Simulation summary

formula	space group	method	ε_∞	optical index n	refractive index anisotropy (Δn)	reflectivity below the band gap	electronic polarisability [Å³ per formula unit]
Ba2FeNbO6	Fm-3m	HSE06	5.06	2.25	0.000	0.148	18.4